Computed values

Q: What does ωB97M-V//r2SCAN+rVV10 give for PH3 adsorbed on H-terminated Ge(111), with one H on each top Ge atom (associative (non-dissociative) adsorption at 0.80 nm⁻²) (remark: not checked against measurements)?
A: The adsorption energy E_ads (negative = exothermic) is -0.17 eV.

Q: What does optB88-vdW//rev-vdW-DF2 give for Ir(EtCp)(cod) adsorbed on Ir(100) (cod: 1,5-cyclooctadiene) (remark: the same calculation in rev-vdW-DF2 missed its lab check)?
A: The E_ads (negative if bound) is -1.83 eV and the formation energy relative to Ir(s), CH4(g) and H2(g) is 13.54 eV.

Q: What does r2SCAN+rVV10//rev-vdW-DF2 give for SiF4 on IrSi(011) (axes b < a < c), Si termination, precovered with 5.1 Cl per nm² (in-plane cell area 1.57 nm²) (remark: the same calculation in rev-vdW-DF2 missed its lab check on clean surfaces)?
A: The E_ads (negative if bound) is -0.30 eV and the change in adsorption energy relative to the clean surface (positive = weaker binding) is 0.03 eV.

Q: What does rev-vdW-DF2//r2SCAN+rVV10 give for hexafluoroacetylacetone (enol) adsorbed on amorphous HfO2 with 6.7 F per nm² (associative (non-dissociative) adsorption at 0.84 nm⁻²) (remark: not checked against measurements; one small patch, and a learned potential made the glass; the surface is metastable, as it has a lower form; a bond of the surface opens)?
A: The adsorption energy E_ads (negative = exothermic) is -0.93 eV.